When an interstitial Cr atom (Cr_{i}) in diamond-cubic germanium (Fd-3m) (at the measured lattice, charge +1, spin 5/2, about Td symmetry, nucleus: Cr with 10 Ge at 2.57 to 2.86 Å, part of the defect and with the most spin) is calculated with DD-PBE0 on HSE06 geometries (remark: not checked against measurements), the quadrupole coupling eQVzz/h of ⁵³Cr is 0.00 MHz.